When a (1 0 0)-oriented Cu3In surface in I4/mmm, tetragonal (5.7 Å thick) is calculated with HSE (remark: doubtful), the density of states N(E) averaged over approximately EF ± 0.2 eV is 0.278 states/eV per atom.

We ran r2SCAN+SOC on the Mg_Sn defect in Ca3CoIn3Sn2 in P-62m, hexagonal (substitution level 1/6) and found that its substitution energy is 0.98 eV.

We ran DFT-LDA on Bi replacing Al in NiAs-type AlAs (4.17% Bi-doped) and found that its density of states N(E) averaged over approximately EF ± 0.4 eV is 0.246 states/eV per atom.

When the Ga_As^{×} defect (site 1 of 3) in Ga7AlN5As3 in Cm, monoclinic (32-atom cell, μi = μi(pure element)) is calculated with GGA-PBEsol (remark: doubtful: it relaxed to a cell whose proportions differ from the given one's by over 8%), the E_f is 0.92 eV.

When the Ga_Ge defect (site 4 of 7) in Ge13C in I-4m2, tetragonal (substitution level 1/26) is calculated with GGA-PBEsol, the substitution energy is 0.14 eV.

We ran HSE on a (0 1 0)-oriented Y2Ni2Ga surface in Immm, orthorhombic (13.2 Å thick) (remark: doubtful: it includes the strain energy of another functional's geometry) and found that its specific surface energy is 1.40 J m⁻².

When HfSeTe in Cm, monoclinic is calculated with r2SCAN+D3(BJ), the mean spacing of neighbouring layers is 6.568 angstrom.

When RbInSeS in P2/m, monoclinic is calculated with MN15, the computed E_gap is 3.25 eV.

We ran HSE on a sheet of CaPS3 and found that its computed width of the largest electronic gap close to EF is 3.850 eV and its computed E_LUMO − E_HOMO is 3.850 eV.

We ran HSE on MgInAlSe4 in I-4 and found that its computed width of the largest electronic gap close to EF is 2.843 eV and its computed E_LUMO − E_HOMO is 2.843 eV.

We ran HSE03 on a (0 1 0)-oriented MgNiIn surface in Pnma, orthorhombic (8.6 Å thick) and found that its computed E_gap is 0.00 eV.

We ran HSE03 on a (0 0 1)-oriented ordered Sn0.5Ge0.5O2 surface in Pmmm, orthorhombic (9.8 Å thick) and found that its computed E_gap is 2.35 eV.